Rb$_2$AlH$_2$F$_3$ (#65) was studied in G0W0 with spin-orbit coupling, where its computed band gap E$_g$ equals 8.06 eV.